Calculations on the recoil ejection of SiF from the surface of p(2×2)-reconstructed Si(100) slab (initially adsorbate-free, tilted dimers) with F added at a surface density of 1.7 nm⁻² (T = 0 K, supercell area 1.18 nm², one trajectory following a 8.285 eV outward normal recoil of the whole SiF species, with its Si atom 1.51 Å deeper than the topmost atom and 3 Si–Si bonds to the surface) with r2SCAN molecular dynamics yield a SiF displacement along the outward normal at t = 9.08 fs of 0.52 Å, a SiF displacement along the outward normal at t = 19.01 fs of 1.02 Å, a SiF displacement along the outward normal at t = 30.87 fs of 1.51 Å, a SiF displacement along the outward normal at t = 45.36 fs of 2.03 Å, a SiF displacement along the outward normal at t = 61.03 fs of 2.52 Å and a SiF displacement along the outward normal at t = 80.77 fs of 3.05 Å.